Zr$_2$PdPt$_3$Si$_4$ (space group P-4m2, No. 115) was studied in HSE, where its theoretical VBM–CBM gap equals 0.0 eV.
Within r²SCAN, La$_5$Pt$_2$Ge$_5$ (space group C2/m, No. 12) is found to have a reflectivity at 450 nm of 46 %, a reflectivity at 550 nm of 47 %, a reflectivity at 633 nm of 46 % and a reflectivity at 650 nm of 47 %.
CoPd (space group Pmma, No. 51) was studied in r²SCAN, where its magnitude of C$_Q$(Pd) equals 8.68 MHz and its highest Pd NQR frequency equals 2.40 MHz.
BaPd$_2$InSb (space group P4/nmm, No. 129) was studied in r²SCAN, where its reflectivity at 450 nm equals 34 %, its reflectivity at 550 nm equals 50 %, its reflectivity at 633 nm equals 63 % and its reflectivity at 650 nm equals 64 %.
CaIn$_8$ (space group I4/mmm, No. 139) was studied in r²SCAN, where its reflectivity at 450 nm equals 87 %, its reflectivity at 550 nm equals 87 %, its reflectivity at 633 nm equals 86 % and its reflectivity at 650 nm equals 86 %.
Within r²SCAN, Co3Ir (space group Imm2) is found to have a plasma energy of 5.15 eV, a v$_F$,rms of 3.66 ×10⁵ m/s, a ρ$_{0λ}$ product of 7.64 ×10⁻¹⁶ Ω m², a minimum plasma frequency of 4.64 eV, a highest plasma frequency ω$_p$ in any direction of 5.71 eV and a product of resistivity and electron mean free path along the most favourable axis of 6.75 ×10⁻¹⁶ Ω m².
Within r2SCAN+rVV10, Cs$_3$ScO$_3$ (space group P2$_1$/c, No. 14) is found to have an energy above the hull (EAH) of 2 meV/atom, a cohesive energy of the solid of 4.42 eV atom⁻¹ and a D$_{calc}$ of 4.82 g/cm3.
Y$_3$Ni$_{11}$Ge$_4$ (space group P6$_3$/mmc, No. 194) was studied in r²SCAN, where its theoretical VBM–CBM gap equals 0.0 eV.